According to ωB97M-V/C-PCM//B3LYP-D4, aqueous-phase Si-N cleavage by HF + H₃PO₄ in Si(NH₂)F₂-NHSiH₃ (SiN cluster model) (3 further explicit waters, etchant at 1 mol/L, its parts already together, associative path) (remark: this method missed its lab check; probably overstates the barrier, as another protonated group would leave first; ωB97M-V's Si-N barriers are far below those from measured etch rates) has a Δ‡G at 25 °C (greatest increase from the reactants or any preceding local minimum) of 88.4 kJ mol⁻¹ and a log10(k_Eyring/s⁻¹) per bond at 25 °C with 1 mol/L pre-associated etchant of -2.7.
According to r2SCAN meta-GGA, B on Be's site next to a vacancy of O in wurtzite BeO (space group P63mc) (charge +1) (remark: such values missed their lab check) has an O 1s ΔBE (initial state, defective minus perfect crystal, 3-atom average at 2.0 Å from the defect center) of 1.56 eV, an O 1s ΔBE (initial state, defective minus perfect crystal, 6-atom average at 2.8 Å from the defect center) of 0.68 eV and an O 1s ΔBE (initial state, defective minus perfect crystal, 3-atom average at 3.3 Å from the defect center) of 0.64 eV.
According to PBEsol on HSE06 geometries, an As dangling bond (backed by one As, one Ga and one In) with S in place of the As (charge 0; 1.3 Å into the In0.5Ga0.5As from the interface; nearest its centre are S at 0.0 Å, As at 2.4 Å and Ga at 2.5 Å) in a stack of Al2O3 on As-terminated In0.5Ga0.5As(001) (remark: atoms' shifts narrowly missed their lab check; one small model of the interface; the alloy is an ordered stand-in) has an initial-state As 3d binding energy shift due to the defect, for a single atom 4.3 Å from the defect centre of 0.00 eV and an initial-state As 3d binding energy shift due to the defect, for a single atom 4.4 Å from the defect centre of 0.02 eV.
According to r2SCAN+rVV10, the band of the Si-H stretch of SiH bonded to three Ge (one mode per cell) at the reacting site before the step H* + H* → H2(g) (at neighbouring atoms of two dimers in one row (Si-H and Si-H)) on otherwise clean Si0.25Ge0.75(001)-2×1 (2.5 nm² cell) (remark: not checked against measurements) has an integrated IR absorption intensity per cell, polarised along the surface normal of 16 km/mol.